Computed values

We ran MACE-MPA-0+D3(BJ) (machine-learned potential) on CdAl2SnO6 [No. 164] and found that its Hill shear modulus is 50.58 GPa, its Hill-averaged Young's modulus is 133.0 GPa, its elastic modulus C11 is 254.4 GPa, its elastic modulus C12 is 118.1 GPa, its elastic modulus C13 is 105.0 GPa and its elastic modulus C33 is 99.10 GPa.
We ran MACE-MPA-0 (machine-learned potential) on TiTaNbIr9 [P4mm] and found that its Hill shear modulus is 198.8 GPa, its Hill-averaged Young's modulus is 502.8 GPa, its elastic modulus C11 is 581.7 GPa, its elastic modulus C12 is 245.1 GPa, its elastic modulus C13 is 244.0 GPa and its elastic modulus C33 is 571.7 GPa.